{"formula": "a Ge vacancy near the interface of HfO2/SiO2 on Si0.75Ge0.25(001) strained to Si", "case": "1.7 Å into the Si0.75Ge0.25 from interface 4, the lower (001) face of Si0.75Ge0.25 against SiO2, at a site bonded to 4 Si", "xc": "hybrid DFT (HSE06)", "remark": "one site in one model; the defect moves or rebonds away from this site; this method missed its lab check", "isotropic HFCC (29Si) of the atom with the largest spin population, charge state -1 [MHz]": -847.1}
{"formula": "α-Al2O3", "sg": "R-3c", "case": "As on Al's site, net spin 1 μB at charge +1 and 0 μB at charge 0", "xc": "hybrid DFT (HSE06)", "remark": "one charge is never the lowest (negative U); such values missed their lab check", "reorganisation energy λ for q = +1, starting at the q = 0 equilibrium geometry [eV]": 1.41, "Huang–Rhys S of the final charge state +1 after a vertical transition at the geometry of charge state 0": 19, "effective phonon frequency ħΩ for charge state +1 in the +1/0 configuration coordinate diagram [meV]": 65, "reorganisation energy λ for q = 0, starting at the q = +1 equilibrium geometry [eV]": 1.61, "Huang–Rhys S of the final charge state 0 after a vertical transition at the geometry of charge state +1": 22, "effective phonon frequency ħΩ for charge state 0 in the +1/0 configuration coordinate diagram [meV]": 67}